Calculated properties

Formula, Symmetry, Functional, Result
monoclinic Rb2AgF6, C2/m, DFT-r2SCAN, DOS effective mass md* of the conduction band 9.8 m0; CB effective density of states at 300 K 7.7e+20 cm⁻³; energy of the next same-spin conduction band above the lowest conduction band 0.31 eV; hole effective mass mh* 47 m0; valence band DOS mass 19 m0; effective density of states for holes at T = 300 K 2e+21 cm⁻³
trigonal LiPbRhF6, P-31c, DFT-r2SCAN, DOS effective mass md* of the conduction band 10 m0; CB effective density of states at 300 K 8.3e+20 cm⁻³; energy separation to the next conduction band 0.00 eV; hole effective mass mh* 3.0 m0; valence band DOS mass 4.6 m0; effective density of states for holes at T = 300 K 2.5e+20 cm⁻³
NdBO3, Pnma, DFT-r2SCAN, DOS effective mass md* of the conduction band 3.5 m0; CB effective density of states at 300 K 1.6e+20 cm⁻³; energy separation to the next conduction band 0.04 eV; hole effective mass mh* 1.3 m0; valence band DOS mass 3.5 m0; effective density of states for holes at T = 300 K 1.6e+20 cm⁻³
trigonal BaSn(AsO4)2, P-3, DFT-r2SCAN, DOS effective mass md* of the conduction band 0.47 m0; CB effective density of states at 300 K 8.1e+18 cm⁻³; energy separation to the next conduction band 2.15 eV; hole effective mass mh* 2.5 m0; valence band DOS mass 4.3 m0; effective density of states for holes at T = 300 K 2.2e+20 cm⁻³
monoclinic K3LaPu2S6, C2/m, r²SCAN+rVV10, DOS effective mass md* of the conduction band 7.8 m0; CB effective density of states at 300 K 5.5e+20 cm⁻³; energy of the next same-spin conduction band above the lowest conduction band 0.02 eV; energy offset to the CBM of the other spin channel 0.81 eV; hole effective mass mh* 8.6 m0; valence band DOS mass 3.8 m0
Sr3Te2Se, Immm, r²SCAN+rVV10, DOS effective mass md* of the conduction band 0.86 m0; CB effective density of states at 300 K 2e+19 cm⁻³; energy separation to the next conduction band 0.48 eV; hole effective mass mh* 0.56 m0; valence band DOS mass 0.61 m0; effective density of states for holes at T = 300 K 1.2e+19 cm⁻³
orthorhombic ordered Hg0.5Zn0.5S, Pmn2_1, DFT-r2SCAN, DOS effective mass md* of the conduction band 0.13 m0; CB effective density of states at 300 K 1.2e+18 cm⁻³; energy separation to the next conduction band 1.08 eV; hole effective mass mh* 0.58 m0; valence band DOS mass 0.91 m0; effective density of states for holes at T = 300 K 2.2e+19 cm⁻³
CsCeMnSe3, Cmcm, r²SCAN+rVV10, DOS effective mass md* of the conduction band 7.8 m0; CB effective density of states at 300 K 5.5e+20 cm⁻³; energy of the next same-spin conduction band above the lowest conduction band 0.01 eV; valence band DOS mass 27 m0; effective density of states for holes at T = 300 K 3.5e+21 cm⁻³; valence-band separation Ev1 − Ev2 within the VBM spin channel 0.00 eV
rhombohedral scandium sesquiselenide (Sc2Se3), R-3m, r²SCAN+rVV10, DOS effective mass md* of the conduction band 2.0 m0; CB effective density of states at 300 K 7e+19 cm⁻³; energy separation to the next conduction band 0.79 eV; hole effective mass mh* 0.61 m0; valence band DOS mass 2.4 m0; effective density of states for holes at T = 300 K 9.3e+19 cm⁻³
monoclinic Li2RuCdH6, Cm, DFT-r2SCAN, DOS effective mass md* of the conduction band 2.1 m0; CB effective density of states at 300 K 7.9e+19 cm⁻³; energy separation to the next conduction band 0.21 eV; hole effective mass mh* 3.6 m0; valence band DOS mass 6.9 m0; effective density of states for holes at T = 300 K 4.5e+20 cm⁻³
PbCdO3, R-3, DFT-r2SCAN, DOS effective mass md* of the conduction band 0.12 m0; CB effective density of states at 300 K 1.1e+18 cm⁻³; energy separation to the next conduction band 3.55 eV; hole effective mass mh* 3.2 m0; valence band DOS mass 9.7 m0; effective density of states for holes at T = 300 K 7.6e+20 cm⁻³
orthorhombic Sr2ZnNpS5, Cmc2_1, DFT-r2SCAN, DOS effective mass md* of the conduction band 13 m0; CB effective density of states at 300 K 1.2e+21 cm⁻³; energy of the next same-spin conduction band above the lowest conduction band 0.00 eV; hole effective mass mh* 5.2 m0; valence band DOS mass 8.7 m0; effective density of states for holes at T = 300 K 6.4e+20 cm⁻³
rhombohedral BaMgBe2Cl8, R-3, DFT-r2SCAN, DOS effective mass md* of the conduction band 1.6 m0; CB effective density of states at 300 K 5e+19 cm⁻³; energy separation to the next conduction band 0.74 eV; hole effective mass mh* 9.9 m0; valence band DOS mass 17 m0; effective density of states for holes at T = 300 K 1.8e+21 cm⁻³
tetragonal Cs4UO5, I4/m, DFT-r2SCAN, DOS effective mass md* of the conduction band 24 m0; CB effective density of states at 300 K 2.9e+21 cm⁻³; energy separation to the next conduction band 0.49 eV; hole effective mass mh* 13 m0; valence band DOS mass 19 m0; effective density of states for holes at T = 300 K 2.1e+21 cm⁻³
cubic Rb2LiDyBr6, Fm-3m, r²SCAN+rVV10, DOS effective mass md* of the conduction band 3.5 m0; CB effective density of states at 300 K 1.6e+20 cm⁻³; energy separation to the next conduction band 0.00 eV; hole effective mass mh* 1.5 m0; valence band DOS mass 6.3 m0; effective density of states for holes at T = 300 K 3.9e+20 cm⁻³
tetragonal CuMnGaS4, P4_122, DFT-r2SCAN, DOS effective mass md* of the conduction band 4.3 m0; CB effective density of states at 300 K 2.3e+20 cm⁻³; energy of the next same-spin conduction band above the lowest conduction band 0.00 eV; hole effective mass mh* 0.84 m0; valence band DOS mass 1.9 m0; effective density of states for holes at T = 300 K 6.6e+19 cm⁻³
orthorhombic LiPdF3, Immm, DFT-r2SCAN, DOS effective mass md* of the conduction band 2.5 m0; CB effective density of states at 300 K 9.8e+19 cm⁻³; energy separation to the next conduction band 0.53 eV; hole effective mass mh* 1.1 m0; valence band DOS mass 5.7 m0; effective density of states for holes at T = 300 K 3.4e+20 cm⁻³
triclinic C16H20AuN4NaO4S6, P-1, r²SCAN+rVV10, DOS effective mass md* of the conduction band 4.4 m0; CB effective density of states at 300 K 2.3e+20 cm⁻³; energy separation to the next conduction band 0.03 eV; hole effective mass mh* 1.5 m0; valence band DOS mass 4.8 m0; effective density of states for holes at T = 300 K 2.7e+20 cm⁻³
hexagonal LaCuO2, P6_3/mmc, DFT-r2SCAN, DOS effective mass md* of the conduction band 2.5 m0; CB effective density of states at 300 K 1e+20 cm⁻³; energy separation to the next conduction band 0.28 eV; hole effective mass mh* 3.7 m0; valence band DOS mass 16 m0; effective density of states for holes at T = 300 K 1.7e+21 cm⁻³
cubic K4PbU3O12, Im-3m, DFT-r2SCAN, DOS effective mass md* of the conduction band 20 m0; CB effective density of states at 300 K 2.2e+21 cm⁻³; energy separation to the next conduction band 0.00 eV; hole effective mass mh* 5.2 m0; valence band DOS mass 8.1 m0; effective density of states for holes at T = 300 K 5.7e+20 cm⁻³
SrMg30FeO32, P4/mmm, r²SCAN+U, DOS effective mass md* of the conduction band 0.31 m0; CB effective density of states at 300 K 4.4e+18 cm⁻³; energy of the next same-spin conduction band above the lowest conduction band 0.26 eV; energy offset to the CBM of the other spin channel 0.02 eV; valence band DOS mass 13 m0; effective density of states for holes at T = 300 K 1.2e+21 cm⁻³
monoclinic C6H16I2N2Pd, C2/c, r²SCAN+rVV10, DOS effective mass md* of the conduction band 2.1 m0; CB effective density of states at 300 K 7.8e+19 cm⁻³; energy separation to the next conduction band 0.33 eV; hole effective mass mh* 4.1 m0; valence band DOS mass 4.5 m0; effective density of states for holes at T = 300 K 2.4e+20 cm⁻³
orthorhombic KYbFeO3, Cmcm, r²SCAN+U, DOS effective mass md* of the conduction band 13 m0; CB effective density of states at 300 K 1.2e+21 cm⁻³; energy of the next same-spin conduction band above the lowest conduction band 0.00 eV; energy offset to the CBM of the other spin channel 1.44 eV; hole effective mass mh* 8.6 m0; valence band DOS mass 7.6 m0
monoclinic InTiF4, C2/c, r²SCAN+U, DOS effective mass md* of the conduction band 9.9 m0; CB effective density of states at 300 K 7.8e+20 cm⁻³; energy of the next same-spin conduction band above the lowest conduction band 0.00 eV; energy offset to the CBM of the other spin channel 0.52 eV; hole effective mass mh* 6.2 m0; valence band DOS mass 3.8 m0
monoclinic LiPb2CeS4, P2/m, DFT-r2SCAN, DOS effective mass md* of the conduction band 4.9 m0; CB effective density of states at 300 K 2.7e+20 cm⁻³; energy of the next same-spin conduction band above the lowest conduction band 0.01 eV; valence band DOS mass 31 m0; effective density of states for holes at T = 300 K 4.3e+21 cm⁻³; valence-band separation Ev1 − Ev2 within the VBM spin channel 0.84 eV
triclinic C12H13N3O, P-1, r²SCAN+rVV10, DOS effective mass md* of the conduction band 12 m0; CB effective density of states at 300 K 1e+21 cm⁻³; energy separation to the next conduction band 0.14 eV; hole effective mass mh* 9.2 m0; valence band DOS mass 10 m0; effective density of states for holes at T = 300 K 8.1e+20 cm⁻³
monoclinic BaSn2GeBr8, P2/m, r²SCAN+rVV10, DOS effective mass md* of the conduction band 1.3 m0; CB effective density of states at 300 K 3.7e+19 cm⁻³; energy separation to the next conduction band 0.08 eV; hole effective mass mh* 0.57 m0; valence band DOS mass 0.56 m0; effective density of states for holes at T = 300 K 1e+19 cm⁻³
orthorhombic CuInZrSeS2, Cmcm, DFT-r2SCAN, DOS effective mass md* of the conduction band 1.7 m0; CB effective density of states at 300 K 5.7e+19 cm⁻³; energy separation to the next conduction band 0.00 eV; hole effective mass mh* 0.84 m0; valence band DOS mass 1.7 m0; effective density of states for holes at T = 300 K 5.5e+19 cm⁻³
monoclinic CsRbK2V2O7, C2/m, DFT-r2SCAN, DOS effective mass md* of the conduction band 3.6 m0; CB effective density of states at 300 K 1.7e+20 cm⁻³; energy separation to the next conduction band 0.05 eV; hole effective mass mh* 7.9 m0; valence band DOS mass 6.1 m0; effective density of states for holes at T = 300 K 3.8e+20 cm⁻³
rhombohedral calcium titanium trioxide (CaTiO3), R-3c, DFT-r2SCAN, DOS effective mass md* of the conduction band 3.4 m0; CB effective density of states at 300 K 1.6e+20 cm⁻³; energy separation to the next conduction band 0.00 eV; hole effective mass mh* 2.5 m0; valence band DOS mass 5.2 m0; effective density of states for holes at T = 300 K 3e+20 cm⁻³
monoclinic K2VO2(PO4), P2_1/c, DFT-r2SCAN, DOS effective mass md* of the conduction band 20 m0; CB effective density of states at 300 K 2.2e+21 cm⁻³; energy separation to the next conduction band 0.00 eV; hole effective mass mh* 29 m0; valence band DOS mass 21 m0; effective density of states for holes at T = 300 K 2.5e+21 cm⁻³
Mn2O(PO4), P-1, r²SCAN+U, DOS effective mass md* of the conduction band 6.3 m0; CB effective density of states at 300 K 3.9e+20 cm⁻³; energy of the next same-spin conduction band above the lowest conduction band 0.09 eV; hole effective mass mh* 9.8 m0; valence band DOS mass 9.6 m0; effective density of states for holes at T = 300 K 7.5e+20 cm⁻³